Simulation summary

compound  system  theory  remark  result
loss of one H atom from adsorbed CH₃ to the Al/Co-terminated CoAl(110) surface, leaving CH₂* and H*  -  optB88-vdW//rev-vdW-DF2  the same calculation in rev-vdW-DF2 missed its lab check  activation barrier from the adsorbed reactant 0.43 eV
surface reaction SiF₃CH₃_ads → CH₃_ads + SiF₃_ads on Mo₃Si(110), Si termination  -  r2SCAN+rVV10//rev-vdW-DF2  the same calculation in rev-vdW-DF2 missed its lab check; DFT didn't follow the whole path  activation barrier from the adsorbed reactant 1.07 eV; energy of the transition state relative to the gas-phase reactant 0.69 eV
dissociation of SiClOCH(CH₂N(CH₃)₂)(CH₃)* into SiOCH(CH₂N(CH₃)₂)(CH₃)* and Cl* on Ni-terminated δ-Ni₂Si(100) (cell axes b < a < c)  -  RPBE//rev-vdW-DF2  the barrier may be far too high, as the path may not begin at the reactant's lowest pose  activation barrier from the adsorbed reactant 0.58 eV
N-transfer step from adsorbed CH₃CN to the Ir(111) surface, CH₃CN* → CH₃C* + N*  -  rev-vdW-DF2  this method missed its lab check  activation barrier from the adsorbed reactant 0.90 eV; energy of the transition state relative to the gas-phase reactant -0.45 eV
NiCl* → Ni* + Cl* on the Al,Ni-terminated (110) face of NiAl  -  r2SCAN+rVV10//rev-vdW-DF2  the same calculation in rev-vdW-DF2 missed its lab check  activation barrier from the adsorbed reactant 0.49 eV
reaction Ru(dmbd)(CO)3* → Ru(CH3C(CH2)C(CH2)CH2)(CO)3* + H* on Ru(10-15)  dmbd: 2,3-dimethylbutadiene  r2SCAN+rVV10//rev-vdW-DF2  the same calculation in rev-vdW-DF2 missed its lab check; it probably has a faster way to split; only an estimate, as no saddle converged  activation barrier from the adsorbed reactant 0.49 eV; energy of the transition state relative to the gas-phase reactant -4.28 eV
surface decomposition of SiCl₂I* to SiCl₂* + I* on the Si termination of tetragonal-phase WSi₂(112)  -  rev-vdW-DF2  this method missed its lab check; the saddle has no imaginary mode on a rigid slab; the surface itself rearranges  activation barrier from the adsorbed reactant 0.10 eV
dissociation of adsorbed RuI₂ into adsorbed RuI and adsorbed I on the Ru/Si-terminated (110) surface of CsCl-type RuSi  -  rev-vdW-DF2  this method missed its lab check  activation barrier from the adsorbed reactant 0.63 eV
SiHI₂* dissociation to SiI₂* + H* on Si-terminated PtSi(011) (cell axes ordered b < a < c)  -  optB88-vdW//rev-vdW-DF2  the same calculation in rev-vdW-DF2 missed its lab check  activation barrier from the adsorbed reactant 0.51 eV
the reaction CF3* → CF2* + F* on Cu(111)  -  r2SCAN+rVV10//rev-vdW-DF2  the same calculation in rev-vdW-DF2 missed its lab check  activation barrier from the adsorbed reactant 0.36 eV
the reaction CCHCHCHCCH2CH2CO* → CCHCHCHCCHCH2CO* + H* on Rh(211)  -  rev-vdW-DF2  this method missed its lab check  activation barrier from the adsorbed reactant 0.43 eV
the reaction CH2NH2* → CH2* + NH2* on Si-terminated hexagonal MoSi2(10-11)  -  RPBE//rev-vdW-DF2  the surface itself rearranges  activation barrier from the adsorbed reactant 1.11 eV
dissociation of cyclo[CH₂CH₂CH₂CHCHCH]* into chd* and H* on the Mo(111) surface  chd: 1,3-cyclohexadiene  rev-vdW-DF2  this method missed its lab check  activation barrier from the adsorbed reactant 0.22 eV
Ti(HCl)NCl(a) → TiNCl(a) + HCl(a), TiN(100), N/Ti termination  -  r2SCAN+rVV10//rev-vdW-DF2  the same calculation in rev-vdW-DF2 missed its lab check; freeing the products takes more than this barrier; a reactant or product has no intact minimum; the top lies below the separated reactants or products  activation barrier from the adsorbed reactant -0.01 eV
loss of one I atom from adsorbed SiCl₂I₂ to the Ni/Si-terminated NiSi(111) surface, leaving SiCl₂I* and I*  -  optB88-vdW//rev-vdW-DF2  the same calculation in rev-vdW-DF2 missed its lab check  activation barrier from the adsorbed reactant 0.10 eV; energy of the transition state relative to the gas-phase reactant -0.68 eV
Rh(CH₂CHCH₂)(CO)₂(a) → Rh(CO)₂(a) + CH₂CHCH₂(a), RhAl(110), Al/Rh termination  -  optB88-vdW//rev-vdW-DF2  the same calculation in rev-vdW-DF2 missed its lab check  activation barrier from the adsorbed reactant 0.51 eV; energy of the transition state relative to the gas-phase reactant -2.38 eV
the reaction CH2C(O)CHC(CH2)O* → CH2C(CH)O* + CH2CO* on Ni(111)  -  RPBE//rev-vdW-DF2  -  activation barrier from the adsorbed reactant 1.10 eV
splitting of surface-bound SiO into adsorbed oxygen and silicon atoms on Al/Sc-terminated Al₃Sc(111)  -  optB88-vdW//rev-vdW-DF2  the same calculation in rev-vdW-DF2 missed its lab check  activation barrier from the adsorbed reactant 0.09 eV; energy of the transition state relative to the gas-phase reactant -2.51 eV
N(CH₃)₂* dissociation to CH₃NCH₂* + H* on Si-terminated IrSi(011) (cell axes ordered b < a < c)  -  optB88-vdW//rev-vdW-DF2  the same calculation in rev-vdW-DF2 missed its lab check  activation barrier from the adsorbed reactant 0.73 eV
the reaction SiCl2CH3* → CH3* + SiCl2* on Si-terminated TaSi2(10-12)  -  RPBE//rev-vdW-DF2  -  activation barrier from the adsorbed reactant 0.81 eV
reaction Cu(acac)2* → Cu(acac)* + acac* on Al-terminated θ-CuAl2(001) precovered with 5.5 CH3 per nm²  1.83 nm² cell, acac: acetylacetonate  optB88-vdW//rev-vdW-DF2  the same calculation in rev-vdW-DF2 missed its lab check on clean surfaces' barriers; a bond is so stretched that an adsorbate may be little more than its pieces; the layer rearranges into a higher form than its reference, and a lower one may exist; the saddle has no imaginary mode on a rigid slab; the surface itself rearranges  activation barrier from the adsorbed reactant 0.51 eV
dissociation of adsorbed SiI₃OCH(CH₃)₂ into SiI₂OCH(CH₃)₂* and I* on Si-terminated C54 TiSi₂(111)  -  rev-vdW-DF2  this method missed its lab check  activation barrier from the adsorbed reactant 0.23 eV; energy of the transition state relative to the gas-phase reactant -0.61 eV
the reaction CH2C* → CH2* + C* on Co(0001)  -  optB88-vdW//rev-vdW-DF2  the same calculation in rev-vdW-DF2 missed its lab check  activation barrier from the adsorbed reactant 1.53 eV
CH₃N(CH)CH(a) → CH₃NCH(a) + CH(a), IrAl(110), Al/Ir termination  -  r2SCAN+rVV10//rev-vdW-DF2  the same calculation in rev-vdW-DF2 missed its lab check  activation barrier from the adsorbed reactant 1.55 eV
the reaction CH2N* → CH2* + N* on Al-terminated γ-TiAl(110)  -  RPBE//rev-vdW-DF2  -  activation barrier from the adsorbed reactant 1.36 eV
dissociation of adsorbed MoO(NH₃)Cl₃ into adsorbed MoO(NH₂)Cl₃ and H on Mo/N-terminated β-Mo₂N(001)  -  rev-vdW-DF2  this method missed its lab check  activation barrier from the adsorbed reactant 1.37 eV
the reaction Ni(cyclo[CCHCHCHCH])(Cp)* → Ni(Cp)* + cyclo[CCHCHCHCH]* on Si-terminated NiSi2(111)  -  RPBE//rev-vdW-DF2  -  activation barrier from the adsorbed reactant 0.48 eV
the reaction cyclo[CH(SiI)CHCHCHCH]* → cyclo[CH(Si)CHCHCHCH]* + I* on Sc/Si-terminated ScSi(010) (axes c < a < b)  -  rev-vdW-DF2  this method missed its lab check; the path may rise further; a lower path, on which other bonds change too, may exist; the barrier may be far too high, as the path may not begin at the reactant's lowest pose; only an estimate, as no saddle converged  activation barrier from the adsorbed reactant 0.79 eV
the reaction CHOH* → COH* + H* on Al-terminated RuAl(100)  -  r2SCAN+rVV10//rev-vdW-DF2  the same calculation in rev-vdW-DF2 missed its lab check  activation barrier from the adsorbed reactant 1.20 eV
the reaction CH3CHCH2* → CH3CHCH* + H* on Si-terminated MnP-type RhSi(011) (axes b < a < c)  -  RPBE//rev-vdW-DF2  -  activation barrier from the adsorbed reactant 1.06 eV; energy of the transition state relative to the gas-phase reactant 0.81 eV